r2SCAN gives Hg2Ge2P3As in C2 an incompressibility of 70 GPa.
r²SCAN+SOC gives AuCu4Ag in F-43m a cell volume per atom of 13.5 Å³/atom.
rMS-RPBEl predicts that TaW4Ru in P-3m1 has a cell volume per atom of 15.8 Å³/atom.
r²SCAN+D3(BJ) predicts that BaAgZn2 in Fm-3m has a density of states N(E) averaged over approximately E_F ± 0.2 eV of 0.835 states/eV per atom and a mean carrier speed at the Fermi energy of 4.433 10⁵ m/s.
HSE06 gives In2Al2N3P in P3m1 an enthalpy of formation of -0.42 eV per atom.
PBEsol predicts that HfZrGe2O8 in I-4 has a transverse sound velocity v_t of the polycrystalline aggregate of 3.623 km s⁻¹ and a θ_D^el of 555.0 K.
AM05 gives Li2LuBiTe4 in P2/m a cell volume per atom of 28.0 Å³/atom.
WC gives Zr2VC3 in I4/mmm (on the lattice of Zr2TiC3) a density of states N(E) averaged over approximately E_F ± 0.2 eV of 0.425 states/eV per atom.
PBEsol predicts that InAl2N3 in P-3m1 (at a pressure of 9 GPa) has a cell volume per atom of 9.3 Å³/atom.
HSE06 predicts that Cs2AuH5 in I4mm has an enthalpy of formation of -0.16 eV per atom.
WC predicts that ZnZr2Ti in P4/mmm has a cell volume per atom of 18.9 Å³/atom.
HSE06 gives Nb2TiMo in Fm-3m a cell volume per atom of 16.8 Å³/atom.
PBEsol gives HfZrCo2As2 in P-4m2 a C13 of 105.1 GPa, a C33 of 300.0 GPa, a C44 of 85.47 GPa, a Poisson's ratio (Voigt–Reuss–Hill average) of 0.275, a v_L (polycrystal) of 5.566 km s⁻¹ and a transverse sound velocity v_t of the polycrystalline aggregate of 3.101 km s⁻¹.
LDA predicts that WGe2 in I4/mmm has a density of states N(E) averaged over approximately E_F ± 0.4 eV of 0.265 states/eV per atom.
PBEsol predicts that SrBaTi2N4 in P4mm has a cell volume per atom of 15.0 Å³/atom.
HSE06 gives CaMgYWO6 in Cm an enthalpy of formation of -2.69 eV per atom.
LDA predicts that MgZnO2 in Pmn21 (+0.8% biaxial strain in the (001) plane) has a cell volume per atom of 12.0 Å³/atom.
rVV10 gives InGaSeTe in P3m1 (-0.5% biaxial strain in the (0001) plane) a lowest optical-branch frequency at the BZ center (negative for an imaginary mode) of 15.82 cm⁻¹.
PBEsol predicts that Sc2Se2Te in Immm (remark: doubtful) has a low-frequency dielectric constant of 24.8.
sX-LDA gives Be2Zn2Se3Te in R3m a cell volume per atom of 20.8 Å³/atom.
r²SCAN+SOC gives CaZrSb in P4/nmm a cell volume per atom of 26.8 Å³/atom.
PBEsol predicts that VPd in P4/mmm has a crystal density of 9.588 g/cm3, an average nearest-neighbor distance of 2.653 angstrom, a lattice parameter a of 2.653 angstrom, a c lattice constant of 3.871 angstrom and a ⟨d⟩ from the Pd site to its 12 NNs of 2.682 angstrom.
PBEsol predicts that CsIn4Br5 in I4/m (on the lattice of CsIn4I5) (remark: without LO-TO splitting) has a top zone-centre optical mode of 101 cm⁻¹.
PBEsol predicts that Sc2RhSn in P4/mmm has an enthalpy of formation of -0.80 eV per atom.